Calculated properties

w-aluminium nitride, Al vacancy paired with Be substituting for Al (V<sub>Al</sub>–Be<sub>Al</sub>), charge -1, spin 3/2, about Cs symmetry, nucleus: N with 3 Al at 1.87 Å, 3.44 Å from the atom with the most spin; r²SCAN on HSE06 geometries (remark: a state with opposed spins is lower; the ground state is unsure; in a test radical the isotropic part was over 25% off the all-electron value); ¹⁴N Fermi contact hyperfine constant 16.6 MHz; ¹⁴N dipolar HFCC A<sub>dip</sub> (A∥ = A<sub>iso</sub> + 2A_dip) 11.5 MHz